DFT results

At the r2SCAN molecular dynamics level, the F knock-on in aluminum fluoride (α-AlF₃, 2 Al neighbours, 176-atom supercell at 0 K, PKA direction ≈3° from [112̄0], 39° from the closest bond direction, impact parameter 0.2 Å with the F atom 4.8 Å ahead) shows a maximum PKA displacement at a recoil energy of 11.9 eV of 1.66 angstrom, a maximum PKA displacement at a recoil energy of 14.3 eV of 1.99 angstrom, a maximum PKA displacement at a recoil energy of 17.2 eV of 2.41 angstrom, a maximum PKA displacement at a recoil energy of 20.6 eV of 2.85 angstrom, a maximum PKA displacement at a recoil energy of 22.6 eV of 3.67 angstrom and a maximum PKA displacement at a recoil energy of 24.8 eV of 3.64 angstrom.

According to r2SCAN molecular dynamics, a recoiling O atom in Si2N2O (sinoite structure, axes c < b < a, bonded to 2 Si, 200-atom cell at 0 K, kicked about 3° off [010], 74° from pointing at a bonded neighbour, on a line that passes 1.6 Å from the Si atom 0.4 Å ahead) has a maximum PKA displacement at a recoil energy of 11.9 eV of 2.03 angstrom, a maximum PKA displacement at a recoil energy of 14.3 eV of 2.39 angstrom, a maximum PKA displacement at a recoil energy of 17.2 eV of 3.37 angstrom, a maximum PKA displacement at a recoil energy of 18.8 eV of 5.66 angstrom and a maximum PKA displacement at a recoil energy of 20.6 eV of 6.08 angstrom.

According to r2SCAN molecular dynamics, the Mo knock-on in molybdenum disulfide (2H, PKA with 6 S neighbours, 150 atoms, T = 0 K, r2SCAN+rVV10 lattice, ≈3° from the reverse of one bond vector, 42° from the closest bond vector, θc = 47°, passing 1.3 Å from the S atom 3.8 Å ahead) has a maximum PKA displacement at a recoil energy of 27.1 eV of 4.60 angstrom and a maximum PKA displacement at a recoil energy of 29.7 eV of 4.68 angstrom.

At the r2SCAN molecular dynamics level, a recoiling N atom in BN (hexagonal BN structure, bonded to 3 B, 192-atom cell at 0 K, at r2SCAN+rVV10's lattice, kicked about 3° off [11-20], 33° from pointing at a bonded neighbour, on a line that passes 0.1 Å from the N atom 2.5 Å ahead) shows a maximum PKA displacement at a recoil energy of 11.9 eV of 0.76 angstrom, a maximum PKA displacement at a recoil energy of 17.2 eV of 0.98 angstrom, a maximum PKA displacement at a recoil energy of 20.6 eV of 1.12 angstrom, a maximum PKA displacement at a recoil energy of 24.8 eV of 1.29 angstrom, a maximum PKA displacement at a recoil energy of 29.7 eV of 1.71 angstrom and a maximum PKA displacement at a recoil energy of 32.6 eV of 2.97 angstrom.

According to r2SCAN molecular dynamics, the O knock-on in IGZO (Ga/Zn-ordered layered cell with b shortest and c longest, coordinated by 2 Ga and 2 Zn, 182-atom cell at 0 K, launched roughly opposite one of its bonds (≈3° off), 62° off the closest bond direction, 102° to c, missing the O atom 4.2 Å downrange by 1.0 Å) has a maximum PKA displacement at a recoil energy of 11.9 eV of 2.70 angstrom, a maximum PKA displacement at a recoil energy of 14.3 eV of 3.04 angstrom and a maximum PKA displacement at a recoil energy of 17.2 eV of 4.27 angstrom.

At the r2SCAN molecular dynamics level, the Ga knock-on in cubic gallium phosphide (F4̄3m) (PKA bonded to 4 P, 144-atom supercell, T = 0 K, recoil about 3° off [110] and 38° from the direction to a bonded neighbor, impact parameter 0.2 Å with the Ga atom 3.9 Å ahead) shows a maximum PKA displacement at a recoil energy of 6.91 eV of 2.02 angstrom, a maximum PKA displacement at a recoil energy of 8.29 eV of 2.26 angstrom, a maximum PKA displacement at a recoil energy of 9.95 eV of 2.53 angstrom, a maximum PKA displacement at a recoil energy of 11.9 eV of 2.90 angstrom, a maximum PKA displacement at a recoil energy of 13.1 eV of 3.20 angstrom and a maximum PKA displacement at a recoil energy of 14.3 eV of 4.82 angstrom.